DFT results

TiZr<sub>3</sub>Lu<sub>4</sub>O<sub>14</sub> in No. 166 was studied in DFT (r2SCAN) (remark: doubtful: the cell and its end members may not have kept one structure), where its mixing enthalpy with respect to Fd-3m Lu<sub>2</sub>Ti<sub>2</sub>O<sub>7</sub> and Fd-3m Lu<sub>2</sub>Zr<sub>2</sub>O<sub>7</sub> equals 2.780 meV per atom.
Ti<sub>3</sub>ZrLu<sub>4</sub>O<sub>14</sub> in No. 166 was studied in MACE-MPA-0 (machine-learned potential) (remark: doubtful: the cell and its end members may not have kept one structure), where its mixing enthalpy with respect to Fd-3m Lu<sub>2</sub>Ti<sub>2</sub>O<sub>7</sub> and Fd-3m Lu<sub>2</sub>Zr<sub>2</sub>O<sub>7</sub> equals -1.944 meV per atom.
TiZrLu<sub>2</sub>O<sub>7</sub> in No. 74 was studied in MACE-MPA-0 (machine-learned potential) (remark: doubtful: the cell and its end members may not have kept one structure), where its mixing enthalpy with respect to Fd-3m Lu<sub>2</sub>Ti<sub>2</sub>O<sub>7</sub> and Fd-3m Lu<sub>2</sub>Zr<sub>2</sub>O<sub>7</sub> equals -2.107 meV per atom.